Simulation summary

We ran DFT (PBEsol) on AlCl12K4Ta (R-3m) (biaxially strained by +0.8% in the (10-10) plane) and found that its volume is 26.7 Å³/atom.